Computed values

* tetragonal NbP (I4₁md, No. 109): WC formation energy -1.09 eV per atom
* hexagonal Ru₆V₇C₈ (P6/m, No. 175): PBE formation energy 0.15 eV per atom
* rhombohedral Sn₂Au₃Pd₃ (R3̄m, No. 166): AM05 (remark: doubtful: it includes the strain energy of another functional's geometry) formation energy -0.26 eV per atom
* zinc-blende VN (F-43m): PBE (remark: doubtful) formation energy -0.88 eV per atom; vs measured: VN (B1, Fm-3m): formation enthalpy -217.3 kJ/mol
* In4AlSb5 (R3m): r²SCAN formation energy -0.23 eV per atom
* tetragonal SnTiCa₂O₆ (P4/mmm, No. 123): PBEsol formation energy -2.69 eV per atom
* trigonal HgS (P3₁21, No. 152): LDA (remark: doubtful: it includes the strain energy of another functional's geometry) formation energy -0.19 eV per atom; vs measured: formation enthalpy -58.2 kJ/mol (α (cinnabar), 298 K)
* Ni2SeTe, sheet: AM05 formation energy -0.15 eV per atom